First-principles data

## Sr2PtCd3Ga4 (P-4m2), on the lattice of Sr2PtZn3Ga4
HISS results
calculated electronic band gap: 0.00 eV

## BaCaMnO4 (I4mm)
mBJ results
calculated electronic band gap: 1.53 eV

## Ta5Rh (Cmmm)
PBEsol results
calculated electronic band gap: 0.00 eV

## rhombohedral lanthanum ferrite, -1% uniaxial strain along [11-20]
r2SCAN results
calculated electronic band gap: 0.00 eV

## kesterite-type CZTSe, +0.75% biaxial strain in the (110) plane
HSE06 results
calculated electronic band gap: 0.76 eV
experiment: unstrained Cu2ZnSnSe4 (tetragonal, I-4): band gap = 1.0 eV

## Mg2Hg3ZnS6 (P3m1), at 2 GPa
r2SCAN0 results
calculated electronic band gap: 2.43 eV

## La3FeGaS7 (P63), spins ferromagnetic
HSE12s results
calculated electronic band gap: 3.33 eV

## SrAlGeH (P3m1), -1% biaxial strain in the (10-10) plane
MS2 results
calculated electronic band gap: 0.88 eV